First-principles data

crystal & space group & case & method & remark & result \\
\hline
Ti$_2$NiAl$_3$ & - & film, in (10$\bar{1}$0) orientation,, about 9 Å thick, orientation given in the ordered crystal's axes, with silicon in place of the outermost aluminum & HSE12 & - & electronic density of states near the Fermi level (within about 0.2 eV) 0.227 states/eV per atom; spin polarization ratio near the Fermi energy -20.19 %; maximum local spin moment 1.078 μB \\
monoclinic CrFe$_5$Ni$_6$ (100) surface & C2/m, no. 12 & 6.1 Å thick layer & BEEF-vdW & doubtful & electronic density of states near the Fermi level (within about 0.2 eV) 0.950 states/eV per atom; spin polarization ratio near the Fermi energy -51.50 %; maximum local spin moment 2.721 μB \\
HfGe2 & P6222 & - & v2-sregTM & - & electronic density of states near the Fermi level (within about 0.2 eV) 0.361 states/eV per atom \\
tetragonal TaWN (100) surface & P4/nmm, no. 129 & 9.2 Å thick layer & DFT-HSE06 & - & electronic density of states near the Fermi level (within about 0.2 eV) 0.398 states/eV per atom \\
orthorhombic La$_2$PtCuGe$_4$ (010) surface & Amm2, no. 38 & 10.9 Å thick layer & DFT-HSE06 & - & electronic density of states near the Fermi level (within about 0.2 eV) 0.323 states/eV per atom \\
rhombohedral Sc$_2$BiS (11$\bar{2}$0) surface & R$\bar{3}$m, no. 166 & 5.7 Å thick layer & r²SCAN+SOC & - & electronic density of states near the Fermi level (within about 0.2 eV) 0.487 states/eV per atom \\
monoclinic Mg$_2$La$_3$In$_4$ (001) surface & C2/m, no. 12 & 17.2 Å thick layer & DFT (LDA) & - & electronic density of states near the Fermi level (within about 0.2 eV) 0.694 states/eV per atom \\
tetragonal HfNb$_2$VC$_4$ & I4/mmm, no. 139 & - & DFT-PBEsol & - & electronic density of states near the Fermi level (within about 0.2 eV) 0.394 states/eV per atom; Hill shear modulus 206.8 GPa; E$_{VRH}$ 503.7 GPa; elastic constant C$_{11}$ 649.2 GPa; elastic constant C$_{12}$ 114.4 GPa; elastic constant C$_{13}$ 120.1 GPa \\
V3Au2 & I4/mmm & (110) surface, 8.6 Å film & DFT-HSE06 & - & electronic density of states near the Fermi level (within about 0.2 eV) 0.587 states/eV per atom \\
Sc2PTe2 & R-3m & sheet, 2 layers & r²SCAN+D3(BJ) & - & electronic density of states near the Fermi level (within about 0.2 eV) 0.461 states/eV per atom \\
Mg4IrPtAl2 & P-6m2 & (11-20) surface, 8.6 Å film & SG4 & - & electronic density of states near the Fermi level (within about 0.2 eV) 0.579 states/eV per atom \\
tetragonal VCr$_2$Mn$_3$ (101) surface & P4/mmm, no. 123 & 8.0 Å thick layer & DFT-r2SCAN & - & electronic density of states near the Fermi level (within about 0.2 eV) 0.949 states/eV per atom \\
V$_3$W$_6$Cr$_2$ & - & film, in (110) orientation,, ~8 Å thick, indexed on the ordered crystal's axes & vdW-DF3-opt2 & - & electronic density of states near the Fermi level (within about 0.2 eV) 0.873 states/eV per atom \\
Pt2AgGa2 & P4/mbm & (100) surface, 11.1 Å film & DFT-PBEsol & - & electronic density of states near the Fermi level (within about 0.2 eV) 0.293 states/eV per atom \\
monoclinic CoNi$_2$Se$_4$ (010) surface & C2/m, no. 12 & 5.4 Å thick layer & DFT-r2SCAN & - & electronic density of states near the Fermi level (within about 0.2 eV) 0.276 states/eV per atom \\
tetragonal NbNi$_2$Al$_5$ (100) surface & I4/mmm, no. 139 & 9.8 Å thick layer & r²SCAN+rVV10 & doubtful & electronic density of states near the Fermi level (within about 0.2 eV) 0.325 states/eV per atom \\
orthorhombic Pd$_7$SnP$_2$ & Fmmm, no. 69 & - & DFT-HSE06 & - & electronic density of states near the Fermi level (within about 0.2 eV) 0.371 states/eV per atom \\
rhombohedral TiCo$_2$Al$_2$ (11$\bar{2}$0) surface & R3m, no. 160 & 5.5 Å thick layer & DFT-PBEsol & doubtful: the cells may differ in a second way, such as a distortion that only some of them made, so their differences needn't come from the stated change & electronic density of states near the Fermi level (within about 0.2 eV) 0.952 states/eV per atom; spin polarization ratio near the Fermi energy -12.04 %; maximum local spin moment 0.925 μB \\
orthorhombic Ag$_2$CuAl$_4$ (110) surface & Imm2, no. 44 & 11.3 Å thick layer & DFT-HSE06 & - & electronic density of states near the Fermi level (within about 0.2 eV) 0.262 states/eV per atom \\
tetragonal ZrTa$_2$C$_3$ & I4/mmm, no. 139 & - & DFT-r2SCAN & - & electronic density of states near the Fermi level (within about 0.2 eV) 0.287 states/eV per atom \\
Sc3Pt2 & P-3m1 & (10-10) surface, 15.7 Å film & DFT-r2SCAN & - & electronic density of states near the Fermi level (within about 0.2 eV) 0.719 states/eV per atom \\
orthorhombic NbSiC$_2$ (100) surface & Pmn2$_1$, no. 31 & 9.5 Å thick layer & DFT-r2SCAN & - & electronic density of states near the Fermi level (within about 0.2 eV) 0.268 states/eV per atom \\
tetragonal SrHfPt (100) surface & P4/nmm, no. 129 & 7.0 Å thick layer & DFT (LDA) & - & electronic density of states near the Fermi level (within about 0.2 eV) 1.236 states/eV per atom \\
Ba2CuZn & P63/mmc & - & DFT-PBEsol & - & electronic density of states near the Fermi level (within about 0.2 eV) 0.833 states/eV per atom; Hill shear modulus 6.57 GPa; E$_{VRH}$ 17.35 GPa; elastic constant C$_{11}$ 35.35 GPa; elastic constant C$_{12}$ 19.98 GPa; elastic constant C$_{13}$ 7.93 GPa \\
hexagonal TaPd$_3$ (0001) surface & P6$_3$/mmc, no. 194 & 11.5 Å thick layer & DFT-r2SCAN & - & electronic density of states near the Fermi level (within about 0.2 eV) 0.495 states/eV per atom \\
MgY2Sc & P4mm & (110) surface, 14.9 Å film & SCAN+rVV10 & - & electronic density of states near the Fermi level (within about 0.2 eV) 1.562 states/eV per atom \\
triclinic Pt$_2$Cu$_{13}$ (001) surface & P$\bar{1}$, no. 2 & 10.9 Å thick layer & SG4 & - & electronic density of states near the Fermi level (within about 0.2 eV) 0.342 states/eV per atom \\
rutile chromium(IV) oxide & - & - & DFT-PBEsol & - & electronic density of states near the Fermi level (within about 0.2 eV) 0.269 states/eV per atom; spin polarization ratio near the Fermi energy 100 %; maximum local spin moment 1.993 μB \\
orthorhombic IrPdSi$_2$ (010) surface & Pmc2$_1$, no. 26 & 18.2 Å thick layer & DFT-PBEsol & - & electronic density of states near the Fermi level (within about 0.2 eV) 0.218 states/eV per atom \\
tetragonal indium monobismuthide (101) surface & P4/nmm, no. 129 & 13.8 Å thick layer & DFT-r2SCAN & doubtful & electronic density of states near the Fermi level (within about 0.2 eV) 0.310 states/eV per atom \\
tetragonal Rh$_5$Pt (110) surface & P4/mmm, no. 123 & 7.6 Å thick layer & vdW-DF-cx & - & electronic density of states near the Fermi level (within about 0.2 eV) 1.843 states/eV per atom \\
hexagonal ScZrSnC (11$\bar{2}$0) surface & P$\bar{6}$m2, no. 187 & 8.3 Å thick layer & DFT (LDA) & - & electronic density of states near the Fermi level (within about 0.2 eV) 0.644 states/eV per atom \\